formula  symmetry  system  observed  theory  remark  E$_{vac}$ − E$_{F}$ [eV]
YSc2N3  I4/mmm  (110) surface, 9.3 Å film  -  AM05  doubtful  2.89
L10 AuAg  P4/mmm  (101) surface, 12.0 Å film  -  PBEsol  -  4.88
FeB-type TiSi  -  (100)-oriented surface, 6.5 Å film  -  PBE  -  2.94
SnGe  No. 166  (0001)-oriented surface, 21.5 Å film, hydrogen-capped  -  PBE  doubtful  4.61
Pb$_{2}$Mg$_{2}$Ba  No. 129  (100)-oriented surface, 4.9 Å film  -  PBE  -  3.30
Ga$_{3}$N$_{2}$As  No. 119  (100)-oriented surface, 3.5 Å film  -  PBE  -  3.86
B2 CoFe  No. 221  (110)-oriented surface, 4.0 Å film  -  LDA  -  4.55
Pt2Mo-type VNi2  Immm  (001) surface, 7.5 Å film  -  r2SCAN+rVV10  -  5.02
TaC  P63/mmc  (11-20) surface, 7.4 Å film  TaC (Fm-3m): work function 3.93 eV (298 K)  PBE  -  4.15
InAlAsSb  R3m  (11-20) surface, 7.8 Å film  -  LDA  -  4.17
SnPdAg$_{2}$  No. 156  (11$\bar{2}$0)-oriented surface, 9.2 Å film  -  r2SCAN  -  4.33
FeS  -  gold at the iron position (AuFe) in a sheet, 12.5% Au  -  LDA  -  4.80
W6C5  C2/m  (110) surface, 8.7 Å film  -  LDA  -  4.70
ZrGeSb  No. 129  (101)-oriented surface, 13.8 Å film  -  LDA  -  4.81
TaTiSi$_{4}$  No. 22  (110)-oriented surface, 4.2 Å film  -  PBE  -  4.09
rhombohedral Sb  No. 166  (11$\bar{2}$0)-oriented surface, 13.0 Å film  Sb (rhombohedral, R-3m): work function 4.55 eV  PBEsol  -  4.32
MoGeSi  No. 107  (110)-oriented surface, 4.6 Å film  -  LDA  -  4.50
TiSi2-type TiGe$_{2}$  -  (100)-oriented surface, 6.3 Å film  -  WC  -  4.09
HfZrCN  P4/mmm  (110) surface, 4.6 Å film  -  PBE  -  2.58
Ru2Ni2SiGe  P3m1  (11-20) surface, 6.2 Å film  -  PBE  -  4.82
AlSc$_{3}$Y$_{2}$N$_{6}$  No. 12  (010)-oriented surface, 4.9 Å film  -  LDA  -  2.75
rock-salt LaAs  Fm-3m  (110) surface, 15.3 Å film  -  PBE  -  3.37
HfAl  P-6m2  (11-20) surface, 10.7 Å film  -  RPBE  -  3.18
SnCu$_{3}$  No. 194  (0001)-oriented surface, 4.2 Å film  -  PBEsol  -  4.49